Simulation summary

Formula & Symmetry & Case & Theory & Remark & Result \\
\hline
HfO2 & Pca21 & Sc on Hf's site next to a vacancy of O, charge +2, spin 1/2, on the O site with 3 Hf at a mean 2.10 Å, about C1 symmetry, nucleus: O with 4 Hf at 2.14 to 2.21 Å, 2.69 Å from the atom with the most spin & HSE & the electron may be partly the host's own & isotropic ¹⁷O hyperfine coupling a -2.75 MHz; axial ¹⁷O hyperfine coupling b (A∥ = a + 2b) -4.06 MHz; quadrupole coupling eQVzz/h of ¹⁷O -1.78 MHz; field-gradient asymmetry η 0.34; net spin on the atom (in its Voronoi cell) 0.020 electrons; net s spin on the atom (in its PAW sphere) 0.001 electrons \\
perovskite CaTiO3 with 1 Mg and 1 W both substituting for Ti per 8 formula units & - & lowest arrangement found, stress-free, space group P1, pseudocubic axes a ≤ b ≤ c & PBEsol on r2SCAN+rVV10 geometries & not checked against measurements & mean Born effective charge of Ca along a 2.43 e; mean Born effective charge of Ca along b 2.51 e; mean Born effective charge of Ca along c 2.45 e; mean Born effective charge of Ti along a 6.46 e; mean Born effective charge of Ti along b 6.74 e; mean Born effective charge of Ti along c 6.33 e \\